According to r2SCAN, on the structure from r2SCAN0, Ba3TiO5 [I4/mcm] has an ion-clamped dielectric constant from the r2SCAN meta-GGA of 3.90.

According to r2SCAN, on the structure from HSEsol, Tl2CdGeTe4 [I-42m, tetragonal] has an ion-clamped dielectric constant from the r2SCAN meta-GGA of 12.06.

At the r2SCAN, on the structure from HSEsol level, CuCd2GaTe4 [I-4, tetragonal] shows an ion-clamped dielectric constant from the r2SCAN meta-GGA of 9.20.

According to r2SCAN, on the structure from HSE06, NdCu3S3 [R-3, rhombohedral] has an ion-clamped dielectric constant from the r2SCAN meta-GGA of 9.12.